First-principles data

tetragonal CaIrGa3 in #107 was studied in GGA-PBEsol, where its resistivity–mean free path product in the basal plane equals 10.52 10⁻¹⁶ Ω m², its ρ_0λ along c equals 13.43 10⁻¹⁶ Ω m², its Poisson's ratio (Hill) equals 0.361, its v_L (polycrystal) equals 3.822 km s⁻¹, its v_t (polycrystal) equals 1.782 km s⁻¹ and its Debye temperature from elastic constants equals 224.0 K.
Within GGA-PBEsol, tetragonal Sc2TiZnN in #123 is found to have a resistivity–mean free path product in the basal plane of 23.98 10⁻¹⁶ Ω m², a ρ_0λ along c of 14.48 10⁻¹⁶ Ω m², a Poisson's ratio (Hill) of 0.199, a v_L (polycrystal) of 7.483 km s⁻¹, a v_t (polycrystal) of 4.587 km s⁻¹ and a Debye temperature from elastic constants of 606.4 K.